Simulation summary

1. Al(CH3)2ClI* fragmentation step giving Al(CH3)ClI* + CH3* on an Al3Sc(111) slab with an Al/Sc mixed termination: harmonic transition-state theory on r²SCAN+rVV10//rev-vdW-DF2 (remark: the same calculation in rev-vdW-DF2 missed its lab check on barriers; a lower path, on which other bonds change too, may exist; the saddle is mainly another motion than the bond's breaking) log₁₀ of the forward rate constant kf (s⁻¹) at 200 °C 1.0, log₁₀ of the forward rate constant kf (s⁻¹) at 300 °C 2.8, log₁₀ of the forward rate constant kf (s⁻¹) at 400 °C 4.1, log10(k_rev/s⁻¹) at 300 °C, per site at unit coverages -0.5
2. reaction H2* → 2 H* on Si-terminated tetragonal MoSi2(112) precovered with 16.9 Si per nm², slab cell with a surface area of 1.24 nm²: harmonic transition-state theory on optB88-vdW//rev-vdW-DF2 (remark: the same calculation in rev-vdW-DF2 missed its lab check on clean surfaces' barriers; the surface itself rearranges; the layer rearranges into a lower form than its reference; the layer has a lower arrangement that the search missed; counts from the reactant's rearranged layer) log₁₀ of the forward rate constant kf (s⁻¹) at 200 °C 3.1, log₁₀ of the forward rate constant kf (s⁻¹) at 300 °C 4.3, log₁₀ of the forward rate constant kf (s⁻¹) at 400 °C 5.2, log10(k_rev/s⁻¹) at 300 °C, per site at unit coverages -5.1
3. reaction Ti(N(CH3)2)(NH2)* → Ti(HN(CH3)2)(NH)* on N/Ti-terminated TiN(100): harmonic transition-state theory on RPBE//rev-vdW-DF2 log₁₀ of the forward rate constant kf (s⁻¹) at 200 °C -3.4, log₁₀ of the forward rate constant kf (s⁻¹) at 300 °C -0.3, log₁₀ of the forward rate constant kf (s⁻¹) at 400 °C 1.8, base-10 logarithm of the reverse reaction rate constant in s⁻¹ at 300 °C 5.9
4. CH3CC(a) → CH2CC(a) + H(a) on the W(110) facet: harmonic transition-state theory on rev-vdW-DF2 (remark: this method missed its lab check on barriers) log₁₀ of the forward rate constant kf (s⁻¹) at 200 °C 6.6, log₁₀ of the forward rate constant kf (s⁻¹) at 300 °C 7.7, log₁₀ of the forward rate constant kf (s⁻¹) at 400 °C 8.5, log10(k_rev/s⁻¹) at 300 °C, per site at unit coverages 7.9
5. reaction B2* → 2 B* on Si-terminated MnP-type RhSi(011) (axes b < a < c): harmonic transition-state theory on rev-vdW-DF2 (remark: this method missed its lab check on barriers; the saddle has no imaginary mode on a rigid slab) log₁₀ of the forward rate constant kf (s⁻¹) at 200 °C -0.6, log₁₀ of the forward rate constant kf (s⁻¹) at 300 °C 1.8, log₁₀ of the forward rate constant kf (s⁻¹) at 400 °C 3.4, log10(k_rev/s⁻¹) at 300 °C, per site at unit coverages 9.4
6. bond-breaking step that turns adsorbed AlH3Cl into adsorbed AlH2Cl plus hydrogen adatom on Al/Ni-terminated NiAl(110): harmonic transition-state theory on RPBE//rev-vdW-DF2 log₁₀ of the forward rate constant kf (s⁻¹) at 200 °C 12.7, log₁₀ of the forward rate constant kf (s⁻¹) at 300 °C 12.8, log₁₀ of the forward rate constant kf (s⁻¹) at 400 °C 12.8, log10(k_rev/s⁻¹) at 300 °C, per site at unit coverages 11.7
7. formation of Ru(CH3C(O)CHC(CH2)O)(acac)* and OH* from Ru(acac)2* and O* on Ru(10-11), acac: acetylacetonate: harmonic transition-state theory on r²SCAN+rVV10//rev-vdW-DF2 (remark: the same calculation in rev-vdW-DF2 missed its lab check on barriers) 200 °C forward rate constant per site at unit coverages, log10(k/s⁻¹) 1.8, 300 °C forward rate constant per site at unit coverages, log10(k/s⁻¹) 3.6, 400 °C forward rate constant per site at unit coverages, log10(k/s⁻¹) 4.9, log10(k_rev/s⁻¹) at 300 °C, per site at unit coverages 1.5
8. the reaction NbH3(Cp)* → NbH3* + (Cp)* on Si-terminated NbSi2(10-12): harmonic transition-state theory on rev-vdW-DF2 (remark: this method missed its lab check on barriers; the surface itself rearranges; only an estimate, as no saddle converged) log₁₀ of the forward rate constant kf (s⁻¹) at 200 °C -18.3, log₁₀ of the forward rate constant kf (s⁻¹) at 300 °C -12.8, log₁₀ of the forward rate constant kf (s⁻¹) at 400 °C -8.9, log10(k_rev/s⁻¹) at 300 °C, per site at unit coverages 0.8
9. CH3CH2CH2C(a) → CH3CH2CHC(a) + H(a) on the Rh(211) facet: harmonic transition-state theory on rev-vdW-DF2 (remark: this method missed its lab check on barriers) log₁₀ of the forward rate constant kf (s⁻¹) at 200 °C 7.8, log₁₀ of the forward rate constant kf (s⁻¹) at 300 °C 8.7, log₁₀ of the forward rate constant kf (s⁻¹) at 400 °C 9.3, log10(k_rev/s⁻¹) at 300 °C, per site at unit coverages 6.4
10. the reaction cyclo[C(CH3)(O)CHCHCHCH]* → (MeCp)* + O* on Ir(111): harmonic transition-state theory on r²SCAN+rVV10//rev-vdW-DF2 (remark: the same calculation in rev-vdW-DF2 missed its lab check on barriers) log₁₀ of the forward rate constant kf (s⁻¹) at 200 °C 3.5, log₁₀ of the forward rate constant kf (s⁻¹) at 300 °C 5.2, log₁₀ of the forward rate constant kf (s⁻¹) at 400 °C 6.4, log10(k_rev/s⁻¹) at 300 °C, per site at unit coverages 0.7
11. reaction Ir(C2H4)(Cp)* → Ir(C2H4)* + (Cp)* on Si-terminated IrSi(011) (axes b < a < c): harmonic transition-state theory on rev-vdW-DF2 (remark: this method missed its lab check on barriers) log₁₀ of the forward rate constant kf (s⁻¹) at 200 °C 9.3, log₁₀ of the forward rate constant kf (s⁻¹) at 300 °C 9.9, log₁₀ of the forward rate constant kf (s⁻¹) at 400 °C 10.3, log10(k_rev/s⁻¹) at 300 °C, per site at unit coverages 8.2
12. MoCl5* + SiH3* → MoCl4* + SiH3Cl* on Mo3Si(110) (Si termination): harmonic transition-state theory on rev-vdW-DF2 (remark: this method missed its lab check on barriers; close to its periodic image, so may depend on the cell's size) 200 °C forward rate constant per site at unit coverages, log10(k/s⁻¹) 2.7, 300 °C forward rate constant per site at unit coverages, log10(k/s⁻¹) 4.5, 400 °C forward rate constant per site at unit coverages, log10(k/s⁻¹) 5.7, log10(k_rev/s⁻¹) at 300 °C, per site at unit coverages 0.2
13. reaction TaCp(CO)3* → Ta(CO)3* + (Cp)* on Si-terminated TaSi2(10-12): harmonic transition-state theory on optB88-vdW//rev-vdW-DF2 (remark: the same calculation in rev-vdW-DF2 missed its lab check on barriers; the surface itself rearranges; the barrier may be far too high, as the path may not begin at the reactant's lowest pose; no saddle was found on the path) log₁₀ of the forward rate constant kf (s⁻¹) at 200 °C -0.8, log₁₀ of the forward rate constant kf (s⁻¹) at 300 °C 2.0, log₁₀ of the forward rate constant kf (s⁻¹) at 400 °C 3.9, log10(k_rev/s⁻¹) at 300 °C, per site at unit coverages 5.1
14. CH3CHCH* decomposition to CH3CCH* + H* on the Si termination of C49-TiSi2(021) in the a < c < b cell setting: harmonic transition-state theory on r²SCAN+rVV10//rev-vdW-DF2 (remark: the same calculation in rev-vdW-DF2 missed its lab check on barriers) log₁₀ of the forward rate constant kf (s⁻¹) at 200 °C 3.3, log₁₀ of the forward rate constant kf (s⁻¹) at 300 °C 4.9, log₁₀ of the forward rate constant kf (s⁻¹) at 400 °C 6.1, log10(k_rev/s⁻¹) at 300 °C, per site at unit coverages 6.0
15. reaction Co(iPr-amd)2* + O* → Co(iPr-amd)* + CH3CH(CH3)NC(CH3)(O)NCH(CH3)CH3* on Co(0001), iPr-amd: N,N'-diisopropylacetamidinate: harmonic transition-state theory on optB88-vdW//rev-vdW-DF2 (remark: the same calculation in rev-vdW-DF2 missed its lab check on barriers; the barrier may be far too high, as the path may not begin at the reactant's lowest pose; only an estimate, as no saddle converged) 200 °C forward rate constant per site at unit coverages, log10(k/s⁻¹) -21.5, 300 °C forward rate constant per site at unit coverages, log10(k/s⁻¹) -15.9, 400 °C forward rate constant per site at unit coverages, log10(k/s⁻¹) -11.9, log10(k_rev/s⁻¹) at 300 °C, per site at unit coverages -5.8
16. surface reaction SiH2I2(a) → SiHI2(a) + H(a) on the Si termination of HfSi(210) (unit cell axes b < c < a): harmonic transition-state theory on RPBE//rev-vdW-DF2 (remark: it probably has a faster way to split) log₁₀ of the forward rate constant kf (s⁻¹) at 200 °C 11.5, log₁₀ of the forward rate constant kf (s⁻¹) at 300 °C 11.8, log₁₀ of the forward rate constant kf (s⁻¹) at 400 °C 12.0, log10 of the reactive sticking coefficient at 300 °C 0.0